Sc2Hf2InGaN2 in P3m1 by r2SCAN -> ρ(300 K) 17 uOhm cm